Q: What does r2SCAN+U+rVV10 give for NiCo₂O₆ in C2/m?
A: The effective hole mass for density of states calculations is 7.4 m_e, the effective density of states in the valence band at room temperature is 5.1e+20 per cm³ and the splitting between the top valence band and the next same-spin band is 0.06 eV.